Computed values

At the r2SCAN meta-GGA level, an In atom (bonded to 5 O; 2.88 Å from the defect) at an O vacancy (charge +2; the missing O was bonded to 3 In; nearest metals In at 2.4 Å, In at 2.6 Å, In at 2.9 Å, Zn at 3.1 Å and In at 4.0 Å) in low-density a-InGaZnO₄ (ρ = 4.75 g/cm³) (remark: not checked against measurements; a learned potential made the glass; without the cell's charged background, about 0.2 eV higher per unit of positive charge; with the core hole its sign may differ) shows an In 1s binding energy shift without final-state effects, relative to the In average in the defect-free film of 0.40 eV and an In 1s binding energy shift without final-state effects, relative to the same atom in the absence of the defect of 0.38 eV.